## atomic Cu adsorbed on Al/Cu-terminated θ-CuAl2(101)
optB88-vdW//rev-vdW-DF2 results
remark: the same calculation in rev-vdW-DF2 missed its lab check
ΔE$_f$ (reference: Cu(s)): 0.02 eV

## Ni(CH2CHCH2)Cp adsorbed on Al/Ni-terminated NiAl(110) precovered with 22.4 Ni per nm², 0.94 nm² cell
r²SCAN+rVV10//rev-vdW-DF2 results
remark: the same calculation in rev-vdW-DF2 missed its lab check on clean surfaces
E$_f$ relative to CpNi(allyl)(g): -3.27 eV